Calculated properties

Within PBEsol on r2SCAN geometries, Li impurity in orthorhombic titanium disilicide (Cmcm) (element-rich limits at μi = μi(pure element) or where a vacancy formation energy reaches zero, other compounds neglected) (remark: the same calculation in r2SCAN missed its lab check) is found to have an activation energy for Si-vacancy-mediated diffusion at equilibrium under Ti-rich conditions, referenced to the most stable site of 0.95 eV and an equilibrium activation energy Q for diffusion via Si vacancies in the Si-rich limit, measured from its lowest-energy site of 2.07 eV. Within r2SCAN on HSE06 geometries, Ga on Al's site next to a vacancy of Al in θ-Al2O3 (C2/m) (charge -2, spin 1/2, on the Al site with 4 O at a mean 1.77 Å and the Al site with 4 O at a mean 1.77 Å, about C1 symmetry) is found to have an integrated spin density summed over all Al sites of -0.01 electrons, an integrated spin density summed over all Ga sites of 0.00 electrons and an integrated spin density summed over all O sites of 1.01 electrons. Within rev-vdW-DF2, the band of the bend of CH bonded to two C and Hf (the 2nd highest in wavenumber of 6 such; 2 modes per cell) at the reacting site after the step O-H* + HfCp2Cl2 → O-Hf(C5H5)2Cl* + HCl on hydroxylated monoclinic HfO2(-111), with 2.3 terminal OH and 2.3 bridging OH per nm² (1.3 nm² cell) (remark: such values missed their lab check in r2SCAN+rVV10; the product may have lower forms) is found to have an intensity-weighted band center in the harmonic approximation of 1254 1/cm. Within r2SCAN+rVV10, the band of the antisymmetric deformation of CH3 bonded to Si (mixed with the umbrella of CH3 bonded to N; 6 modes per cell) at the reacting site after the step SiMe3(NMe2) → SiMe3* + NMe2* on clean (100) face of germanium with p(2×2)-ordered buckled dimers (in-plane cell area of 1.3 nm²) (remark: the product may have lower forms) is found to have an intensity-weighted band center in the harmonic approximation of 1438 1/cm and a harmonic frequency ω of the deuterated analog (D for H) of 1040 1/cm. the reaction H2O2* → 2 OH* on Rh(111) precovered with 3.0 CH2CHCH2 per nm² (1.01 nm² cell) was studied in RPBE//rev-vdW-DF2 (remark: the clean surface's value is doubtful), where its transition-state destabilization relative to the clean surface, both energies referenced to the gas (positive = less stable) equals 0.28 eV. an individual O atom on the (0001) surface of Os was studied in r2SCAN+rVV10, where its nearest-neighbor Os distance at the lowest-energy site equals 2.03 angstrom, its zad − z_top(clean) at the lowest-energy site equals 1.20 angstrom, its Bader charge at the most stable site equals -0.96 e, its absolute value of the Hirshfeld-projected spin moment on the adatom, most stable site equals 0.00 Bohr magnetons and its hcp versus fcc hollow energy difference, hcp minus fcc equals -0.450 eV. A surface O atom (bonded to H and Zr, and to In of the adsorbate; level with the adsorbate-free surface's top heavy atom) beside the adsorbed product of the step O-H* + InMe3 → O-InMe2* + CH4 on hydroxylated (-111) surface of monoclinic ZrO2 (2.3 terminal OH/nm², 2.3 bridging OH/nm², 2.3 H2O/nm²) (adsorbate coverage of 0.75 per nm²) was studied in PBEsol ΔSCF on r2SCAN+rVV10 geometries (remark: its lab check passed, but had no case like this; the product may have lower forms), where its O 1s BE (vs. E_vac of the adsorbate-free surface, one-point calibration to experiment) equals 536.07 eV and its O 1s binding energy shift relative to the substrate peak equals 1.41 eV. Within r2SCAN+rVV10, SiMe3Cl adsorbed on GaN(10-10), with one OH on each top Ga and one H on each top N (intact molecule, surface coverage 1.01 nm^-2) (remark: at best metastable, as a reacted form is lower in r2SCAN+rVV10) is found to have a smallest interatomic distance between non-bonded adsorbate Cl and surface H atoms of 2.62 angstrom and a largest Si-Cl bond length change upon adsorption of 0.026 angstrom. Within RPBE//rev-vdW-DF2, SiH3SiH2SiH2/NiSi(010) (Ni/Si-terminated, axis convention b < a < c) (remark: the same calculation in rev-vdW-DF2 missed its lab check; an adsorbate has partly split) is found to have a formation energy ΔEf with respect to gaseous SiH4 and H2 of -0.75 eV. adsorbed atomic W on the Si-terminated surface of (112)-oriented C11b WSi2 (lowest-energy displacement pattern found for the top atoms in the termination's own unit cell) was studied in GGA-PBEsol (remark: not checked against measurements; its lowest form is W on Si's site plus Si adatom; may depend on the cell's size; this form of the face wouldn't be stable in equilibrium; may not be converged with the cell's size), where its E_form^eff (T = 300 °C, vs. bulk crystal at exact stoichiometry) equals 2.45 eV. Within rev-vdW-DF2, 5L WSe2 (AbA/BcB/AbA/BcB/AbA) (site letters run upward through the stack, cations lowercase and anions uppercase) (remark: not checked against measurements; sensitive to the choice of valence shells) is found to have a binding energy per pair of adjacent layers of 22.48 meV Å⁻². Within PBEsol on HSE06 geometries, Co_Hf in hafnon (hafnium(IV) silicate) (charge -1, spin 2, about C2v symmetry, nucleus: Hf with 8 O at 2.10 to 2.28 Å, 3.49 Å from the atom with the most spin, mean of 2 alike) is found to have an atomic spin population (Voronoi partitioning) of 0.003 electrons. The reaction Si-O + HBr → Si-Br + H-O of one molecule with one Si-O bond in glassy SiO_x at x = 1.75 (Si40O70 structural model) (one typical 1.63 Å bond, attacked Si coordination: 3 O + 1 Si, leaving O coordination: 2 Si, angle at leaving O: 147°) was studied in r2SCAN+rVV10 (remark: not checked against measurements; the glass is a bond-switching model), where its pre-reactive complex energy relative to the separated reactants (free molecule and empty glass) equals 0.79 eV. An O atom (bonded to 2 Ga and 1 Zn; 3.62 Å from the defect) at interstitial H (charge +1; as a hydroxyl; nearest metals Ga at 2.3 Å, Zn at 2.4 Å, Zn at 2.5 Å, Zn at 2.5 Å and Ga at 2.9 Å) in low-density amorphous InGaZnO4 (5.53 g/cm³) was studied in HSE06 on r2SCAN geometries (remark: such values missed their lab check; a learned potential made the glass), where its ¹⁷O NMR quadrupolar coupling parameter C_Q equals 5.36 MHz. Within GGA-PBEsol, Au/1T-HfS2 monolayer (single adatom) (remark: the same calculation in r2SCAN+rVV10 missed its lab check on barriers) is found to have an adatom migration barrier for hopping in the most favourable direction of 0.235 eV. Within r2SCAN+rVV10, the reaction O-AlMe2* + iPrOH → O-AlMe(OiPr)* + CH4 (co-reactant's ligand exchange; following O-H* + AlMe3 → O-AlMe2* + CH4; the grafted Al is bonded to one O and one OH of the surface) on α-cristobalite SiO2(101) with 4.9 single silanols per nm² (1.63 nm² cell) is found to have a pre-reaction HOMO level of the slab relative to E_vac of -6.67 eV, an energy of the slab's lowest unoccupied state relative to the vacuum level before reaction of -1.56 eV and a change in outward electric dipole moment per cell on forming the activated complex from the unreacted surface of 0.66 e Å. Within r2SCAN ΔSCF on r2SCAN+rVV10 geometries, a Ta atom (bonded to 4 N, and to Si of the surface) of intact adsorbed Ta(NtBu)(NEt2)3 on bare Si(100), with buckled dimers (p(2×2)) (coverage 0.42 per nm²) (remark: its lab check passed, but had no case like this; its calibration, in a metal, may not carry over; at best metastable, as a reacted form is lower; less sure, as electrons probably drifted into a level that the hole pulls down; less sure for a transition metal in a compound) is found to have a Ta 4f7/2 BE (vs. E_vac of the adsorbate-free surface, one-point calibration to experiment) of 29.61 eV. tetragonal (P42/nmc) Hf0.75Zr0.25O2 doped with 3.12 at.% Ti (cation basis) (fully relaxed Hf23Zr8TiO64 supercell, one special quasi-random structure) was studied in DFT-LDA (remark: the same calculation in r2SCAN+rVV10 missed its lab check), where its energy above the polar orthorhombic phase (Pca2_1) equals 48.2 meV per formula unit. An In atom (bonded to 5 O; 3.75 Å from the defect) at interstitial H (charge +1; as a hydroxyl; nearest metals In at 2.6 Å, In at 2.6 Å, Zn at 2.7 Å, In at 2.8 Å and In at 3.3 Å) in amorphous indium gallium zinc oxide with an atomic ratio of In:Ga:Zn = 10:1:1 was studied in r²SCAN (remark: not checked against measurements; a learned potential made the glass; without the cell's charged background, about 0.2 eV higher per unit of positive charge; with the core hole its sign may differ), where its initial-state ΔBE(In 1s) vs. the In mean in the defect-free film equals 0.12 eV and its initial-state ΔBE(In 1s) vs. the same atom without the defect equals 0.07 eV. Within r2SCAN+rVV10, a lone Si ad-atom directly on RuAl(110), with no layer in between (remark: this method missed its lab check on barriers; the program warned about an electronic state; the slab's magnetism may be an artefact) is found to have an adatom migration barrier for hopping in the most favourable direction of 1.369 eV. the reaction HCOOH* → COOH* + H* on Ru(10-15) precovered with 1.8 (EtCp) per nm² (1.69 nm² cell) was studied in harmonic transition-state theory on rev-vdW-DF2 (remark: this method missed its lab check on clean surfaces' barriers; the saddle is mainly another motion than the bond's breaking), where its 300 °C reverse rate constant per site at unit coverages, log10(k/s⁻¹) equals 5.1. Within DD-r2SCAN, the (Zr_Ga–Li_Ga) defect complex in monoclinic gallia (most favourable atomic arrangement for each defect charge) (remark: its two charges lie on unlike sites or axes; not checked against measurements) is found to have a trap level Et − Ev (+1/0) of 1.60 eV, a pressure derivative of the (+1/0) level position above the valence-band maximum of -14 meV/GPa and a pressure derivative of the (+1/0) level depth below the conduction-band minimum of 59 meV/GPa. Within r²SCAN, In_W in hexagonal tungsten monocarbide (P-6m2) (remark: not checked against measurements) is found to have a solution energy of In relative to bulk In and bulk W of 5.90 eV. A Cl atom (bonded to Al; accepting 2 H bonds from O) of intact adsorbed AlMe2Cl on amorphous Si2N2O (NH2: 1.7 nm⁻², OH: 3.4 nm⁻², NH: 3.4 nm⁻²) (adsorbate coverage of 0.85 per nm²) was studied in r2SCAN+rVV10 (remark: one small patch, and a learned potential made the glass; the surface is metastable, as it has a lower form), where its Cl–Al bond length equals 2.21 angstrom, its closest H···acceptor contact distance in hydrogen bonds received from O–H groups equals 2.09 angstrom and its height along the surface normal, measured from the adsorbate-free slab's topmost heavy atom equals 1.0 angstrom.